PBE0 run on ordered Sc0.25In0.75N (#215) (remark: doubtful: it includes the strain energy of another functional's geometry) finished: energy of mixing from ScN and InN in the F-43m structure = -1.008 meV/atom